Calculated properties

hexagonal Laves phase Be2Re by PBEsol (remark: not checked against measurements) -> squared Drude plasma frequency (ħω_p)² along a 27.5 eV², c-axis Drude plasma energy squared 41.6 eV²
amorphous SiO2 with 4.1 OH per nm², C atom (in CH3Al; bonded to 3 H and Al) of the adsorbed product of the step O-H* + O-AlMe2* → (O)2AlMe* + CH4 (earlier: AlMe3 monomer binds at O-H and loses Me as CH4), coverage 0.69 per nm² by r2SCAN+rVV10 (remark: one small patch, and a learned potential made the glass; the surface is metastable, as it has a lower form; the product may have lower forms) -> C–H bond length 1.09 Å, C–Al bond length 1.92 Å, perpendicular height above the outermost heavy atom of the adsorbate-free substrate 2.0 Å
β-Si3N4(0001) with 6.0 NH2 and 6.0 NH per nm², band of the antisymmetric N-H stretch of weakly hydrogen-bonded NH2 bonded to Si (the lower in wavenumber of 2 such; one mode per cell) at the reacting site after the step Mo(CO)6 → Mo(CO)5* + CO, 1.5 nm² cell by PBEsol (remark: the product may have lower forms) -> average length of the bonds undergoing the stretching vibration 1.023 Å
one Sb atom on a free-standing InSe monolayer missing one Se atom from its upper face by HSE06+rVV10 on r2SCAN+rVV10 geometries (remark: not checked against measurements; may not be converged) -> E_b(top→bottom) through the sheet, referenced to the landing site 3.25 eV, E_a for penetration of the sheet from below, from the landing site 0.66 eV
gas-phase dissociation Zn(OH)(hfac) → Zn(OH) + hfac, hfac: hexafluoroacetylacetonato by r2SCAN-D4//ωB97X-D3(BJ) (remark: not checked against measurements) -> dissociation energy at 0 K 4.20 eV
amorphous Ga2O3, O atom (neighbours Ga at 1.92 Å (which has 5 O), Ga at 1.96 Å (3 O), Ga at 2.03 Å (5 O), Ga at 2.10 Å (5 O); 3.53 Å from the defect) at an O vacancy (charge 0; the missing O was bonded to 3 Ga; nearest metals Ga at 1.2 Å, Ga at 1.9 Å, Ga at 2.5 Å, Ga at 3.3 Å and Ga at 3.4 Å), 1 eV broadening, energy scale calibrated to ZnO's measured peak by LAK with a full core hole on r2SCAN geometries (remark: not checked against measurements; a learned potential made the glass; includes a lasting rearrangement of the glass) -> O K-edge XAS peak cross-section (1st of 6 peaks) 1.10 Mb, O K-edge XAS peak cross-section (peak 2 of 6) 0.76 Mb, photoabsorption cross-section σ at the 3rd of 6 O K-edge peaks 0.68 Mb, O K-edge XAS peak cross-section (peak 4 of 6) 0.91 Mb, O K-edge XAS peak cross-section (peak 5 of 6) 0.41 Mb, O K-edge XAS peak cross-section (peak 6 of 6) 0.42 Mb
clean GaN (10-10), reaction C3H8(g) → CH(CH3)2* + H* (dissociative adsorption; CH(CH3)2 goes to the Ga atom and H to the N atom) at two bonded surface atoms (bare Ga and bare N), 1.32 nm² supercell by HSE06-D3(BJ)//r2SCAN+rVV10 (remark: r2SCAN+rVV10 missed its lab check on barriers) -> energy barrier measured from the adsorbed state 1.17 eV, TS energy vs. separated reactants 0.59 eV, energy barrier of the reverse step 2.46 eV, overall reaction barrier, maximum energy rise from any state to a subsequent state 1.17 eV
uncovered (111) face of CoSi2 with a terminal silicon–cobalt–silicon trilayer, surface Si atom (bonded to 2 Co and Si, and to F and C of the adsorbate; 0.6 Å above the adsorbate-free surface's top heavy atom) beside reacted CF2 (split into CF (on Co and Si) and F (on Si)), adsorbed at an areal density of 0.91/nm² by r2SCAN ΔSCF on r2SCAN+rVV10 geometries (remark: its lab check passed, but had no case like this; other products may be lower) -> binding energy of the Si 2p3/2 photoemission line (zero at the Fermi level, calibrated using one measured line) 100.03 eV, Si 2p3/2 chemical shift referenced to the substrate's own Si 2p3/2 line 0.64 eV, initial-state part of BE(Si 2p3/2) − BE(substrate Si 2p3/2) 0.31 eV, relaxation contribution to the Si 2p3/2 chemical shift with respect to the substrate peak 0.33 eV